{"formula": "Ga₃In₂As₂N₃", "sg": "#5", "xc": "r2SCAN", "heat of formation [eV atom⁻¹]": -0.3}
{"formula": "ordered GaAs₀.₅Sb₀.₅", "sg": "#25", "case": "neutral gallium monovacancy (next to 3 As and 1 Sb), periodic cell with 24 atoms", "xc": "PBE", "average outward breathing displacement of the defect's nearest neighbours [Å]": -0.341, "maximum host-atom displacement [Å]": 0.861}